First-principles data

compound, symmetry, case, functional, calculated band gap [eV]
CaMg2Al2N4, Cm, -, HSE06, 3.45
Ru2Ir2Co, R3m, -, PBEsol+DMFT, 0.00
PdNiSb(110) surface, F-43m, 4.1 Å film, HSE06, 0.00
Cd2Zn3SSe4(100) surface, C2, 18.2 Å film, HISS, 2.05